formula & symmetry & system & method & remark & result \\
\hline
β-Si3N4 & P63/m & (0001) surface, 7.3 Å film & PBE+D3(BJ) & - & ionization potential 5.97 eV \\
In3Ga2AlSb6 & P3m1 & Pb substituting for In (site 3 of 3), 1 in 9 & PBE+D3(BJ) & doubtful: it includes the strain energy of another functional's geometry & substitution energy 0.83 eV \\